Relaxed structures from a DFT study of these cases:
- solid Co(tmeda)(C4H14NSi2)2 (C4H14NSi2 has SMILES C[SiH](C)[N-][SiH](C)C); molecular crystal
- gaseous Co(tmeda)(C4H14NSi2)2 (C4H14NSi2 has SMILES C[SiH](C)[N-][SiH](C)C)

They can include metastable forms, forms that only their symmetry keeps from distorting, and reference structures, such as a clean host or a free molecule. Many lattices were held, and may come from another functional.

The crystal (CoSi4C14H44N4, net moment 12 μB), relaxed in rev-vdW-DF2 with the lattice free:
{"group": "P2_1/c", "cell": {"a": 9.922, "b": 17.824, "c": 16.448, "beta": 121.09}, "sites": [["C", "4e", 0.0435, 0.1524, 0.0323], ["C", "4e", 0.0682, 0.5587, 0.7669], ["C", "4e", 0.1449, 0.6517, 0.0016], ["C", "4e", 0.1631, 0.5544, 0.4247], ["C", "4e", 0.184, 0.1332, 0.4276], ["C", "4e", 0.21, 0.1887, 0.7197], ["C", "4e", 0.2158, 0.5168, 0.1312], ["C", "4e", 0.2505, 0.2087, 0.8754], ["C", "4e", 0.267, 0.7134, 0.2497], ["C", "4e", 0.3072, 0.5516, 0.706], ["C", "4e", 0.3399, 0.2468, 0.4665], ["C", "4e", 0.4634, 0.1277, 0.5319], ["C", "4e", 0.4727, 0.1866, 0.8545], ["C", "4e", 0.4955, 0.0924, 0.1298], ["Co", "4e", 0.3442, 0.1566, 0.3177], ["H", "4e", 0.008, 0.5315, 0.7997], ["H", "4e", 0.0216, 0.0743, 0.8063], ["H", "4e", 0.0504, 0.6187, 0.9432], ["H", "4e", 0.0604, 0.6932, 0.3494], ["H", "4e", 0.0634, 0.6749, 0.5304], ["H", "4e", 0.0841, 0.1036, 0.0092], ["H", "4e", 0.0856, 0.1584, 0.3634], ["H", "4e", 0.0926, 0.2139, 0.6883], ["H", "4e", 0.093, 0.6836, 0.0363], ["H", "4e", 0.1211, 0.014, 0.5701], ["H", "4e", 0.1224, 0.6111, 0.8064], ["H", "4e", 0.1253, 0.2251, 0.8353], ["H", "4e", 0.1317, 0.5031, 0.4488], ["H", "4e", 0.1361, 0.1955, 0.0581], ["H", "4e", 0.164, 0.543, 0.1697], ["H", "4e", 0.1686, 0.1434, 0.4889], ["H", "4e", 0.1709, 0.6719, 0.2232], ["H", "4e", 0.1839, 0.0725, 0.4163], ["H", "4e", 0.1873, 0.693, 0.9699], ["H", "4e", 0.1995, 0.5378, 0.3744], ["H", "4e", 0.2003, 0.1274, 0.7263], ["H", "4e", 0.2208, 0.5556, 0.6292], ["H", "4e", 0.231, 0.7423, 0.6955], ["H", "4e", 0.2553, 0.148, 0.892], ["H", "4e", 0.2567, 0.1993, 0.673], ["H", "4e", 0.2663, 0.5794, 0.4874], ["H", "4e", 0.2772, 0.7388, 0.3139], ["H", "4e", 0.2919, 0.242, 0.0129], ["H", "4e", 0.3037, 0.0247, 0.6789], ["H", "4e", 0.3366, 0.6092, 0.7345], ["H", "4e", 0.3548, 0.0081, 0.3716], ["H", "4e", 0.363, 0.5445, 0.0337], ["H", "4e", 0.3748, 0.071, 0.0997], ["H", "4e", 0.4143, 0.525, 0.7152], ["H", "4e", 0.4165, 0.2266, 0.1728], ["H", "4e", 0.4219, 0.6497, 0.9524], ["H", "4e", 0.4233, 0.5444, 0.339], ["H", "4e", 0.4403, 0.7138, 0.5787], ["H", "4e", 0.4504, 0.1376, 0.5942], ["H", "4e", 0.4594, 0.0672, 0.5191], ["H", "4e", 0.4643, 0.2359, 0.0065], ["H", "4e", 0.465, 0.1261, 0.8673], ["H", "4e", 0.4866, 0.6925, 0.6958], ["H", "4e", 0.4923, 0.6139, 0.429], ["N", "4e", 0.1685, 0.0934, 0.2304], ["N", "4e", 0.3162, 0.2225, 0.8137], ["N", "4e", 0.3355, 0.1653, 0.4469], ["N", "4e", 0.4609, 0.6374, 0.1795], ["Si", "4e", 0.0045, 0.1242, 0.1291], ["Si", "4e", 0.225, 0.0029, 0.2691], ["Si", "4e", 0.3079, 0.5882, 0.0891], ["Si", "4e", 0.4586, 0.6673, 0.2781]]}

A free molecule (14 C, 1 Co, 44 H, 4 N and 4 Si atoms, net moment 3 μB), relaxed in rev-vdW-DF2:
67
pbc="F F F"
H -3.249 -2.795 -0.863
H -3.033 -1.286 0.102
H -2.003 -2.688 0.429
H 0.022 -2.508 -2.537
H -1.404 -3.576 -2.28
H -0.228 -3.295 -0.951
H -0.437 1.06 -3.238
H -0.292 2.551 -2.291
H -1.691 2.347 -3.403
H -3.137 2.876 -1.519
H -1.698 2.997 -0.444
H -3.029 1.893 -0.017
H -2.939 -1.709 -2.927
H -1.397 -0.89 -3.284
H -3.561 0.146 -1.355
H -3.303 0.738 -3.01
H 2.544 -1.084 2.01
H 2.279 -2.456 3.117
H 1.909 -0.795 3.649
H -1.013 -1.868 4.369
H -0.473 -3.457 3.784
H -1.948 -2.713 3.116
H -3.162 -0.277 3.506
H -3.668 0.497 1.989
H -3.508 1.472 3.47
H -0.321 0.365 4.752
H -0.806 2.074 4.676
H 0.72 1.551 3.925
H 3.714 2.893 -1.803
H 2.703 4.207 -1.161
H 2.145 3.252 -2.557
H 2.415 1.329 1.948
H 3.175 2.89 1.538
H 3.866 1.368 0.919
H 3.604 1.011 -3.433
H 4.354 -0.603 -3.365
H 4.547 0.522 -2.001
H 3.629 -1.843 -0.308
H 2.04 -2.606 -0.5
H 3.306 -2.862 -1.734
H 0.228 -2.711 1.024
H -1.218 2.301 1.767
H 0.566 2.724 0.051
H 1.45 -1.068 -3.153
N -0.583 -0.254 1.488
N 1.365 0.5 -1.045
C -2.513 -2.131 -0.366
C -0.731 -2.831 -1.807
C -1.006 1.829 -2.702
C -2.453 2.314 -0.851
C -2.165 -1.033 -2.507
C -2.794 0.295 -2.129
C 1.877 -1.482 2.789
C -0.927 -2.502 3.472
C -3.063 0.639 2.9
C -0.326 1.259 4.109
C 2.676 3.193 -1.594
C 2.922 1.89 1.15
C 3.838 0.167 -2.767
C 2.86 -2.121 -1.049
N -1.504 -1.661 -1.341
N -1.779 1.229 -1.59
Si 0.126 -1.689 2.127
Si -1.25 0.983 2.484
Si 1.828 2.018 -0.378
Si 2.293 -0.588 -1.988
Co -0.392 0 -0.413

A free molecule (14 C, 1 Co, 44 H, 4 N and 4 Si atoms, net moment 3 μB), relaxed in rev-vdW-DF2:
67
pbc="F F F"
H -3.247 -2.792 -0.904
H -3.035 -1.295 0.079
H -2.006 -2.699 0.392
H 0.031 -2.482 -2.562
H -1.393 -3.557 -2.321
H -0.223 -3.286 -0.984
H -0.435 1.096 -3.228
H -0.301 2.576 -2.263
H -1.696 2.379 -3.382
H -3.149 2.878 -1.493
H -1.711 2.993 -0.415
H -3.037 1.878 -0.002
H -2.929 -1.688 -2.955
H -1.388 -0.86 -3.298
H -3.563 0.148 -1.366
H -3.3 0.759 -3.014
H 2.257 -2.499 3.096
H 1.897 -0.841 3.646
H 2.53 -1.117 2.003
H -1.975 -2.718 3.1
H -1.026 -1.894 4.358
H -0.507 -3.485 3.758
H -3.49 1.462 3.501
H -3.154 -0.289 3.523
H -3.67 0.497 2.016
H -0.771 2.051 4.678
H 0.743 1.517 3.911
H -0.298 0.338 4.748
H 3.697 2.92 -1.795
H 2.685 4.222 -1.13
H 2.119 3.279 -2.531
H 2.442 1.292 1.944
H 3.182 2.869 1.558
H 3.883 1.367 0.902
H 3.629 1.036 -3.404
H 4.384 -0.575 -3.329
H 4.551 0.546 -1.959
H 3.624 -1.84 -0.304
H 2.034 -2.599 -0.511
H 3.308 -2.85 -1.738
H 0.205 -2.728 1.006
H -1.214 2.288 1.778
H 0.566 2.717 0.085
H 1.473 -1.045 -3.164
N -0.592 -0.268 1.481
N 1.362 0.509 -1.045
C -2.514 -2.134 -0.397
C -0.724 -2.815 -1.838
C -1.011 1.855 -2.685
C -2.463 2.311 -0.831
C -2.159 -1.014 -2.526
C -2.794 0.308 -2.136
C 1.86 -1.52 2.778
C -0.95 -2.522 3.455
C -3.056 0.63 2.922
C -0.303 1.233 4.105
C 2.66 3.212 -1.573
C 2.935 1.874 1.152
C 3.856 0.191 -2.738
C 2.859 -2.112 -1.051
N -1.501 -1.651 -1.363
N -1.783 1.238 -1.582
Si 0.109 -1.71 2.114
Si -1.245 0.967 2.489
Si 1.827 2.02 -0.363
Si 2.301 -0.572 -1.985
Co -0.394 0.001 -0.417
